amorphous-phase Si$_4$O$_5$N$_2$, one HF molecule, at one cell's bottleneck, in a ring of 8 Si, 1 N and 7 O atoms, centred 2.34 Å from the nearest atom of the undisturbed glass, closest contact H to O 1.80 Å by r²SCAN+rVV10 (remark: not checked against measurements; a learned potential made the glass; for the intact gas, which may also react with the glass; one of the path's saddles is unconfirmed, so the barrier may be too low; the top is approximate, as no saddle converged) → gas permeation barrier, taken as the maximum insertion energy along the easiest path through the glass with respect to the free gas -0.04 eV, percolation barrier for diffusion through the glass, measured from the deepest site 0.56 eV, zero-point energy (ZPE) correction to the energy barrier for permeation 0.07 eV
a-HfO$_2$ with a surface OH coverage of 6.7 per nm², reaction [C4H9S]* + HfCl4 → Cl* + [C4H9S]HfCl3 at a full inhibitor layer of butanethiol (bound by BuSH + OH* → C4H9S* + H2O; 3.3 per nm²), less one molecule per cell,, 1.19 nm² cell, gas at 10 Pa by transition-state theory on optB88-vdW//r²SCAN+rVV10 (remark: not checked against measurements; from a constrained structure, not a true saddle; one patch of a glass that a learned potential made; the constraint may raise the top; the separated products may be too high; with estimated vibrations) → log10 of the site-normalized net reaction rate in s⁻¹ at 150 °C, with competing channels neglected -8.8, log10 of the site-normalized net reaction rate in s⁻¹ at 250 °C, with competing channels neglected -3.4, log10 of the site-normalized net reaction rate in s⁻¹ at 350 °C, with competing channels neglected 0.2
clean Cu(111), reaction [CHO2]* + HfCp(NMe2)3 → NMe2* + [CHO2]Hf(C5H5)(NMe2)2* (HfCp(NMe2)3 = (cyclopentadienyl)tris(dimethylamido)hafnium) at a full inhibitor layer of HCOOH (bound by HCOOH → CHO2* + ½ H2; 6.7 per nm²), 1.48 nm² cell, gas at 10 Pa by transition-state theory on rev-vdW-DF2//r²SCAN+rVV10 (remark: not checked against measurements; a lower path may exist; a surface atom is drawn up, over an unknown barrier; an unconfirmed saddle; with estimated vibrations) → log10 of the rate constant from the adsorbed state in s⁻¹ at 250 °C -2.1
Zn(C$_2$H$_5$)$_2$_ads + MoOF$_4$_ads → Zn(C$_2$H$_5$)$_2$F_ads + MoOF$_3$_ads over Mo(110) by harmonic transition-state theory on RPBE//rev-vdW-DF2 (remark: the barrier may be too low, as DFT didn't follow the whole path) → log10(k$_f$/s⁻¹) at 200 °C, per site at unit coverages 6.8, log10(k$_f$/s⁻¹) at 300 °C, per site at unit coverages 7.9, log10(k$_f$/s⁻¹) at 400 °C, per site at unit coverages 8.6
gaseous TiOBr2⁺, doublet, cation of: dibromooxotitanium by ωB97X-D3(BJ) → distance between Ti and O 1.548 Å, Ti–Br interatomic distance (central atom to ligand) 2.409 Å, Br–Ti–Br interatomic angle 74 deg, ∠Br–Ti–O 112 deg
Mo(NH$_2$)I$_2$* → Mo(NH)I$_2$* + H* on the Mo/N-terminated β-Mo$_2$N(001) surface by harmonic transition-state theory on r²SCAN+rVV10//rev-vdW-DF2 (remark: the same calculation in rev-vdW-DF2 missed its lab check on barriers; the program warned about an electronic state) → log₁₀ of the forward rate constant k$_f$ (s⁻¹) at 200 °C -0.1, log₁₀ of the forward rate constant k$_f$ (s⁻¹) at 300 °C 2.4, log₁₀ of the forward rate constant k$_f$ (s⁻¹) at 400 °C 4.1, log10 of the reverse rate constant in s⁻¹ at 300 °C, per site at unit coverages 0.8
magnesium impurity at the CSL Σ5 (310)[001] symmetric tilt boundary in fcc aluminum, one solute atom per 1.01 nm² by DFT-r2SCAN (remark: only its sign was checked against measurements) → free-surface minus interface segregation energy per solute atom (Rice-Wang, negative = embrittling), with the most stable site on either fracture surface 0.21 eV, segregation-induced change in ideal work of fracture per unit area, solute at its most stable site on either fracture surface 0.03 J/m²
reaction of NH$_3$ with Si(OH)F$_2$–OSiH$_3$ (model compound for SiO$_2$) that cleaves the Si–O linkage in aqueous solution, 3 further explicit waters, etchant at 1 mol/L, associative path by r²SCAN-D4/SMD//B3LYP-D4 (remark: this method missed its lab check) → Gibbs free energy barrier at 25 °C (largest rise from the reactants or any preceding minimum, including off-path minima) 69.4 kJ/mol, log10 of the pseudo-first-order Eyring rate constant per bond in s⁻¹ at 25 °C and 1 mol/L etchant 0.6